Simulation summary

We ran HSE06 hybrid DFT on a Ge vacancy near the interface of SiO2 on relaxed Si0.25Ge0.75(001) (3.3 Å into the Si0.25Ge0.75 from interface 2, at a site bonded to 3 Ge + 1 Si) (remark: one site in one model; one charge is only metastable; a nearby site is lower; a lower state of another sort isn't counted; this method missed its lab check; includes rebonding) and found that its optical (vertical) defect level for charge +1 → 0, referenced to the valence band edge of Si0.25Ge0.75 is -0.03 eV, its ionic relaxation energy in charge state 0 after a vertical transition from charge state +1 is 0.22 eV, its optical (vertical) defect level for charge 0 → +1, referenced to the valence band edge of Si0.25Ge0.75 is -0.50 eV, its ionic relaxation energy in charge state +1 after a vertical transition from charge state 0 is 0.25 eV and its total mass-weighted displacement, +1/0 is 5.5 amu^½ Å.